According to r2SCAN on HSE06 geometries, a defect pair of a sulfur atom occupying an oxygen lattice site and a calcium atom occupying a hafnium lattice site in baddeleyite-type HfO2 (charge +1, spin 1/2, on the O site with 3 Hf at a mean 2.08 Å, about C1 symmetry, nucleus: S with 1 O at 1.64 Å, 2 Hf at 2.50 to 2.60 Å and 1 Ca at 2.68 Å, part of the defect and with the most spin) (remark: this charge is never the stable one; the sign means little, as η is near 1) has a ³³S nuclear quadrupole coupling constant of -47.2 MHz.

According to HSE06, a defect pair of a sulfur atom occupying a nitrogen lattice site and a germanium atom occupying an aluminum lattice site in w-AlN (charge -1, spin 1/2, about Cs symmetry, nucleus: S with 3 Al at 2.18 to 2.20 Å and 1 Ge at 2.52 Å, part of the defect, 2.52 Å from the atom with the most spin) (remark: the sign means little, as η is near 1) has a ³³S nuclear quadrupole coupling constant of 1.09 MHz and a η of 1.